With ωB97M-V//ωB97X-D3(BJ), we obtain for gas-phase Ir(CO)⁺ production via e⁻ + Ir(SiH3)(CO) → Ir(CO)⁺ + SiH3 + 2e⁻ (remark: not checked against measurements; unsure, as CCSD(T) disagrees; includes a large, rough spin-orbit shift) a thermochemical threshold energy at 0 K of 11.12 eV.
Calculations on the gas-phase dissociative electron attachment e⁻ + Ta(NtBu)(NH2)3 → Ta(NH2)3⁻ + NtBu with B2GP-PLYP-D3(BJ)//ωB97X-D3(BJ) (remark: not checked against measurements; spin-contaminated) yield a thermochemical threshold energy at 0 K of 6.60 eV.
With ωB97M-V//ωB97X-D3(BJ), we obtain for dissociative ionization of gas-phase MgI(NH2) by electron impact to give Mg(NH2)⁺ + I + 2e⁻ (remark: not checked against measurements) a thermochemical threshold energy at 0 K of 10.51 eV.
With ωB97M-V//ωB97X-D3(BJ), we obtain for the gas-phase dissociative electron attachment e⁻ + TiCl3(OSiMe3) → TiCl3⁻ + OSiMe3 (remark: not checked against measurements) a thermochemical threshold energy at 0 K of 2.44 eV.
Calculations on the gas-phase dissociative electron attachment e⁻ + HfBr(NMe2) → Hf(NMe2) + Br⁻ with B2GP-PLYP-D3(BJ)//ωB97X-D3(BJ) (remark: not checked against measurements; the spin-orbit correction may lower a closed shell slightly too much) yield a thermochemical threshold energy at 0 K of 1.41 eV.
Calculations on the gas-phase dissociative electron attachment e⁻ + Te(NMe2)2 → Te(NMe2) + NMe2⁻ with CCSD(T)//ωB97X-D3(BJ) (remark: not checked against measurements) yield a thermochemical threshold energy at 0 K of 1.34 eV.
Calculations on dissociative electron capture by gaseous TeOF to give TeO + F⁻ with B2GP-PLYP-D3(BJ)//ωB97X-D3(BJ) (remark: not checked against measurements) yield a thermochemical threshold energy at 0 K of 0.21 eV.
With ωB97M-V//ωB97X-D3(BJ), we obtain for the gas-phase DEA reaction e⁻ + GeCl → Ge + Cl⁻ (remark: not checked against measurements; an atom's spin-orbit lowering may be too small) a thermochemical threshold energy at 0 K of 0.48 eV.
With CCSD(T)//ωB97X-D3(BJ), we obtain for the gas-phase dissociative electron attachment e⁻ + SnH(OMe) → SnH + OCH3⁻ (remark: not checked against measurements) a thermochemical threshold energy at 0 K of 1.80 eV.
Calculations on the gas-phase dissociative electron attachment e⁻ + SiF3(NEt2) → SiF3⁻ + NEt2 with B2GP-PLYP-D3(BJ)//ωB97X-D3(BJ) (remark: not checked against measurements) yield a thermochemical threshold energy at 0 K of 2.19 eV.
With PBE0-D3(BJ)//ωB97X-D3(BJ), we obtain for the gas-phase dissociative electron attachment e⁻ + AlCl2(dmae) → AlCl2 + dmae⁻ (dmae: 2-dimethylaminoethoxo) (remark: not checked against measurements) a thermochemical threshold energy at 0 K of 4.23 eV.
With r2SCAN-D4//ωB97X-D3(BJ), we obtain for the gas-phase ion-pair formation e⁻ + HfCpH → HfH⁺ + Cp⁻ + e⁻ (remark: not checked against measurements; a ground state's spin is unsure; a structure keeps a stray imaginary mode) a thermochemical threshold energy at 0 K of 9.64 eV.
Calculations on the gas-phase dissociative electron attachment e⁻ + NbCl5 → NbCl4⁻ + Cl with r2SCAN-D4//ωB97X-D3(BJ) (remark: not checked against measurements) yield a thermochemical threshold energy at 0 K of 0.69 eV.
Calculations on the gas-phase dissociative ionization e⁻ + Cu(acac)(CO) → Cu(CO)⁺ + acac + 2 e⁻ (acac: acetylacetonato) with PBE0-D3(BJ)//ωB97X-D3(BJ) (remark: not checked against measurements) yield a thermochemical threshold energy at 0 K of 11.08 eV.
With PBE0-D3(BJ)//ωB97X-D3(BJ), we obtain for the electron-induced fragmentation of a free SiH3(NSi2H6) molecule into SiH3 + NSi2H6⁺ + 2e⁻ with the ion in a rearranged structure (remark: not checked against measurements) a thermochemical threshold energy at 0 K of 10.31 eV.
Calculations on the gas-phase dissociative ionization e⁻ + RuCpMe → RuCp⁺ + CH3 + 2 e⁻ with B2GP-PLYP-D3(BJ)//ωB97X-D3(BJ) (remark: not checked against measurements) yield a thermochemical threshold energy at 0 K of 8.56 eV.
Calculations on the gas-phase dissociative electron attachment e⁻ + ZrCl3(NSi2H6) → ZrCl2(NSi2H6) + Cl⁻ with B2GP-PLYP-D3(BJ)//ωB97X-D3(BJ) (remark: not checked against measurements) yield a thermochemical threshold energy at 0 K of 1.55 eV.
With B2GP-PLYP-D3(BJ)//ωB97X-D3(BJ), we obtain for the formation of the GaCl(OH)⁺/OH⁻ ion pair in electron collisions with free GaCl(OH)2 molecules (remark: not checked against measurements) a thermochemical threshold energy at 0 K of 10.50 eV.
With PBE0-D3(BJ)//ωB97X-D3(BJ), we obtain for the reaction CFClI(g) + e⁻ → CClI⁺(g) + F⁻(g) + e⁻ (remark: not checked against measurements) a thermochemical threshold energy at 0 K of 9.60 eV.
With CCSD(T)//ωB97X-D3(BJ), we obtain for the gas-phase dissociative electron attachment e⁻ + GeCl2(OH)2 → GeCl(OH)2 + Cl⁻ (remark: not checked against measurements) a thermochemical threshold energy at 0 K of 0.52 eV.
With B2GP-PLYP-D3(BJ)//ωB97X-D3(BJ), we obtain for the gas-phase dissociative electron attachment e⁻ + SnMe3(tBu) → SnMe2(tBu) + CH3⁻ (remark: not checked against measurements) a thermochemical threshold energy at 0 K of 2.96 eV.
With ωB97M-V//ωB97X-D3(BJ), we obtain for the gas-phase dissociative ionization e⁻ + nBuNH2 → nBu + NH2⁺ + 2 e⁻ (parent molecule: butylamine) a thermochemical threshold energy at 0 K of 14.72 eV.
Calculations on the gas-phase dissociative electron attachment e⁻ + SnH2(vinyl) → SnH(vinyl)⁻ + H with B2GP-PLYP-D3(BJ)//ωB97X-D3(BJ) (remark: not checked against measurements) yield a thermochemical threshold energy at 0 K of 0.78 eV.
Calculations on the gas-phase reaction e + WClBr4 → WBr4 + Cl⁺ + 2e with PBE0-D3(BJ)//ωB97X-D3(BJ) (remark: not checked against measurements) yield a thermochemical threshold energy at 0 K of 15.68 eV.